Simulation summary

DFT (r2SCAN) predicts that an O atom (bonded to 2 In and 1 Ga; 2.69 Å from the defect) at an O vacancy holding one H (charge +1; as H on metal; the missing O was bonded to 2 In and 2 Zn; nearest metals Zn at 1.7 Å, In at 2.2 Å, In at 2.5 Å, Zn at 2.7 Å and Ga at 3.2 Å) in amorphous mixed oxide of indium, gallium and zinc in the atomic proportions 1:1:2 (remark: not checked against measurements; a learned potential made the glass; without the cell's charged background, about 0.2 eV higher per unit of positive charge; with the core hole its sign may differ) has an initial-state ΔBE(O 1s) vs. the O mean in the defect-free film of 0.07 eV and an O 1s binding energy shift without final-state effects, relative to the same atom in the absence of the defect of 0.28 eV.